When intermetallic V2RhGa(100) in I4/mmm (10.3 Å film) is calculated with DFT (PBEsol), the surface formation energy is 2.43 J m⁻².
We ran DFT (PBEsol) on the (010) surface plane of calcium lanthanum nitride Ca5LaN4 in C2/m (5.4 Å film) and found that its surface formation energy is 1.10 J m⁻².
We ran optB88-vdW on intermetallic SrMg2Y(110) in P4/mmm (8.4 Å film) (remark: doubtful: it includes the strain energy of another functional's geometry) and found that its surface formation energy is 0.86 J m⁻².
When Pd(0001) in R-3m (20.4 Å film) is calculated with HSE06 hybrid DFT (remark: doubtful: it includes the strain energy of another functional's geometry), the surface formation energy is 1.21 J m⁻². When Pd (fcc, Fm-3m) is measured, the mean surface energy is 2.1 J/m².
We ran vdW-DF2 on K6O2Se(11-20) in P-31m (13.8 Å film) (remark: doubtful: it includes the strain energy of another functional's geometry) and found that its surface formation energy is 0.31 J m⁻².
We ran MS-B86bl on Nb2CN(110) in Cmc2_1 (4.1 Å film) (remark: doubtful: it includes the strain energy of another functional's geometry) and found that its surface formation energy is 2.34 J m⁻².
We ran MEAM (force field) on intermetallic V4Pd(010) in Fmmm (8.5 Å film) and found that its surface formation energy is 2.53 J m⁻².
We ran DFT (PBEsol) on Bi2O2Se(001) in C2/c (11.5 Å film) and found that its surface formation energy is 0.53 J m⁻².
We ran r2SCAN+SOC on the (11-20) surface of PdCu in R-3m (9.4 Å film) (remark: doubtful: it includes the strain energy of another functional's geometry) and found that its surface formation energy is 1.75 J m⁻².
When intermetallic AuAg4Al(010) in Cmmm (12.5 Å film) is calculated with r2SCAN meta-GGA, the surface formation energy is 1.10 J m⁻².
We ran HSE06 hybrid DFT on the (0001) surface plane of tantalum aluminum silicide TaAlSi in P3_212 (9.0 Å film) (remark: doubtful: it includes the strain energy of another functional's geometry) and found that its surface formation energy is 2.22 J m⁻².
When the (100) surface of VNi5 in Cmmm (7.0 Å film) is calculated with DFT (PBEsol), the surface formation energy is 2.82 J m⁻².
We ran r2SCAN meta-GGA on intermetallic Ti2TaRu3(010) in Cmmm (19.5 Å film) and found that its surface formation energy is 2.48 J m⁻².
We ran HSE06 hybrid DFT on the (110) surface of NaLiZnSe2 in C2/m (3.8 Å film) and found that its surface formation energy is 0.30 J m⁻².
We ran r2SCAN meta-GGA on the (001) surface plane of tantalum rhodium silicide TaRhSi in Pnma (10.9 Å film) and found that its surface formation energy is 3.04 J m⁻².
When intermetallic RhZn2Al6(10-10) in P-62m (12.3 Å film) is calculated with HSE03 (remark: doubtful: it includes the strain energy of another functional's geometry), the surface formation energy is 0.85 J m⁻².
When intermetallic NiAl2(100) in Immm (6.2 Å film) is calculated with TM (remark: doubtful: it includes the strain energy of another functional's geometry), the surface formation energy is 1.95 J m⁻².
When intermetallic TaMo(100) in C2/m (15.9 Å film) is calculated with r2SCAN meta-GGA, the surface formation energy is 3.11 J m⁻².
When the (010) surface plane of scandium nickel arsenide Sc2NiAs in Amm2 (7.3 Å film) is calculated with HSE06 hybrid DFT (remark: doubtful: it includes the strain energy of another functional's geometry), the surface formation energy is 1.63 J m⁻².
When intermetallic LuAu3(100) in Pmmn (9.8 Å film) is calculated with r2SCAN meta-GGA, the surface formation energy is 1.08 J m⁻².
When ordered Cd0.8Hg0.2O(001) in I4/m (9.4 Å film) is calculated with DFT (PBEsol), the surface formation energy is 0.65 J m⁻².
When the (100) surface of BaCoO3 in Cmcm (11.4 Å film) is calculated with r2SCAN meta-GGA, the surface formation energy is 0.66 J m⁻².
When ordered Zr0.5Ti0.5C(11-20) in R-3m (8.0 Å film) is calculated with HSE06 hybrid DFT (remark: doubtful: it includes the strain energy of another functional's geometry), the surface formation energy is 3.65 J m⁻².
We ran vdW-DF3-opt2 on the (100) surface of V2PtSi2 in P4/mbm (9.3 Å film) and found that its surface formation energy is 2.48 J m⁻².
We ran r2SCAN meta-GGA on intermetallic TiTa2Mo(010) in Immm (4.6 Å film) and found that its surface formation energy is 2.48 J m⁻².
We ran HSE06 hybrid DFT on intermetallic Sc3PdNi2(110) in P4/mmm (6.7 Å film) (remark: doubtful: it includes the strain energy of another functional's geometry) and found that its surface formation energy is 1.33 J m⁻².
When the (100) surface plane of lanthanum yttrium phosphide LaY4P5 in Immm (8.0 Å film) is calculated with HSE06 hybrid DFT (remark: doubtful: it includes the strain energy of another functional's geometry), the surface formation energy is 1.44 J m⁻².
We ran rev-vdW-DF2 on the (10-10) surface of HfCu2Al in P63/mmc (7.2 Å film) (remark: doubtful: it includes the strain energy of another functional's geometry) and found that its surface formation energy is 2.38 J m⁻².
When the (100) surface plane of yttrium scandium gallium nitride Y2Sc3GaN6 in C2/m (6.9 Å film) is calculated with r2SCAN meta-GGA, the surface formation energy is 0.94 J m⁻².
When the (100) surface plane of calcium germanide CaGe3 in I4/mmm (7.6 Å film) is calculated with r2SCAN meta-GGA, the surface formation energy is 0.47 J m⁻².
When the (100) surface of HfZrCoSi2 in I-4m2 (5.7 Å film) is calculated with r2SCAN meta-GGA (remark: doubtful: it includes the strain energy of another functional's geometry), the surface formation energy is 1.75 J m⁻².
When intermetallic Ca2Rh2Zn(100) in C2/c (14.1 Å film) is calculated with r2SCAN meta-GGA, the surface formation energy is 1.13 J m⁻².